First-principles data

compound & functional & remark & hopping barrier along the easiest diffusion direction [eV] \\
\hline
adsorbed Co monomer on a pseudomorphic Ru double layer on Pt(111) & r2SCAN+rVV10 & not checked against measurements; the added element's arrangement is assumed & 0.265 \\